PBEsol ΔSCF on r2SCAN+rVV10 geometries gives a surface Al atom (bonded to 3 N, and to C of the adsorbate; level with the adsorbate-free surface's top heavy atom) beside reacted AlEt3 (split into C4H10Al (on Al and N) and C2H5 (on Al)) on bare AlN(10-10) surface (surface concentration Γ = 1.08 nm⁻²) (remark: its lab check passed, but had no case like this; other products may be lower) a core-level Al 2p3/2 binding-energy shift (relative to the substrate's own line) of 0.83 eV.
r2SCAN ΔSCF on r2SCAN+rVV10 geometries gives a surface Al atom (bonded to 6 Ru and 2 Al, and to C and Pt of the adsorbate; 0.2 Å above the adsorbate-free surface's top heavy atom) beside intact adsorbed Pt(MeCp)Me3 on bare RuAl(110) (coverage 1.00 per nm²) (remark: its lab check passed, but had no case like this; partly dissociated, with a bond stretched by over 18%; at best metastable, as a reacted form is lower) a core-level Al 2p3/2 binding-energy shift (relative to the substrate's own line) of 0.87 eV, an initial-state part of the Al 2p3/2 shift (relative to the substrate's own line) of 0.94 eV and a final-state (screening) part of the Al 2p3/2 shift (relative to the substrate's own line) of -0.07 eV.
HSE06 ΔSCF on r2SCAN+rVV10 geometries predicts that a surface Al atom (bonded to F and 4 O, and to N of the adsorbate; 1.7 Å below the adsorbate-free surface's top heavy atom) beside intact adsorbed SiMe2(NMe2)2 on amorphous Al2O3 with 7.2 F atoms/nm² (surface concentration Γ = 0.90 nm⁻²) (remark: its lab check passed, but had no case like this; one small patch, and a learned potential made the glass; the surface is metastable, as it has a lower form) has a core-level Al 2p3/2 binding-energy shift (relative to the substrate's own line) of 0.58 eV.
all-electron r2SCAN ΔSCF on r2SCAN+rVV10 geometries gives an Al atom (bonded to 3 C) of gaseous trimethylaluminium (AlMe3) (free molecule) (remark: its lab check passed, but lacked some of these elements) a core-level Al 2p3/2 binding-energy shift (relative to Al bonded to 3 Cl in gaseous AlCl3) of -3.19 eV.
PBEsol ΔSCF on r2SCAN+rVV10 geometries gives an Al atom (bonded to 3 I, and to O of the surface) of intact adsorbed AlI3 on α-cristobalite SiO2(101) with 4.9 single silanols per nm² (coverage 0.61 per nm²) (remark: not checked against measurements) a core-level Al 2p3/2 binding-energy shift (relative to Al bonded to 3 I in gaseous AlI3) of -0.84 eV.
r2SCAN ΔSCF on r2SCAN+rVV10 geometries predicts that an Al atom (bonded to 2 C and Cl, and to O of the surface) of intact adsorbed AlMe2Cl on amorphous HfO2 with 6.7 F per nm² (coverage 0.84 per nm²) (remark: not checked against measurements; one small patch, and a learned potential made the glass; the surface is metastable, as it has a lower form) has a core-level Al 2p3/2 binding-energy shift (relative to Al bonded to 2 C and Cl in gaseous AlMe2Cl) of -1.62 eV, an initial-state part of the Al 2p3/2 shift (relative to Al bonded to 2 C and Cl in gaseous AlMe2Cl) of -0.28 eV and a final-state (screening) part of the Al 2p3/2 shift (relative to Al bonded to 2 C and Cl in gaseous AlMe2Cl) of -1.34 eV.
r2SCAN ΔSCF on r2SCAN+rVV10 geometries predicts that an Al atom (bonded to 3 C, and to N of the surface) of intact adsorbed AlEt3 on TiN(111) with a complete NH monolayer at the would-be N positions (surface concentration Γ = 1.08 nm⁻²) (remark: not checked against measurements; an idealized termination; the hole is probably overscreened in this small cell) has a core-level Al 2p3/2 binding-energy shift (relative to Al bonded to 3 C in gaseous AlEt3, after adding the adsorbate-free surface's work function) of -3.94 eV and a final-state (screening) part of the Al 2p3/2 shift (relative to Al bonded to 3 C in gaseous AlEt3, after adding the adsorbate-free surface's work function) of -1.87 eV.
HSE06 ΔSCF on r2SCAN+rVV10 geometries predicts that an Al atom (in CH3Al; bonded to C, and to 3 O of the surface) of the adsorbed product of the step O-H* + O-AlMe2* → (O)2AlMe* + CH4 (earlier: AlMe3 monomer binds at O-H and loses Me as CH4) on hydroxylated hexagonal La2O3(0001), with 10.0 OH per nm² (coverage 0.83 per nm²) (remark: not checked against measurements; one of several forms of this termination; the surface is metastable, as it has a lower form; the product may have lower forms; a little less sure, as it converged slowly) has a core-level Al 2p3/2 binding-energy shift (relative to Al bonded to 3 C in gaseous AlMe3) of -3.12 eV.
r2SCAN ΔSCF on r2SCAN+rVV10 geometries predicts that an Al atom (in C2H6Al; bonded to 2 C, and to 2 O of the surface) of the adsorbed product of the step O-H* + AlMe3 → O-AlMe2* + CH4 on GaAs(110), with one OH on each top Ga and one H on each top As (coverage 0.74 per nm²) (remark: not checked against measurements; the surface is metastable, as it has a lower form; the product may have lower forms) has a core-level Al 2p3/2 binding-energy shift (relative to Al bonded to 3 C in gaseous AlMe3) of -2.20 eV, an initial-state part of the Al 2p3/2 shift (relative to Al bonded to 3 C in gaseous AlMe3) of -0.66 eV and a final-state (screening) part of the Al 2p3/2 shift (relative to Al bonded to 3 C in gaseous AlMe3) of -1.54 eV.
HSE06 ΔSCF on r2SCAN+rVV10 geometries gives an Al atom (bonded to 2 C and Cl, and to Ge of the surface) of intact adsorbed AlMe2Cl on clean Si0.5Ge0.5(100)-p(2×2) with buckled dimers (surface concentration Γ = 0.82 nm⁻²) (remark: not checked against measurements; one random arrangement of the alloy; at best metastable, as a reacted form is lower) a core-level Al 2p3/2 binding-energy shift (relative to Al bonded to 2 C and Cl in gaseous AlMe2Cl) of -2.55 eV.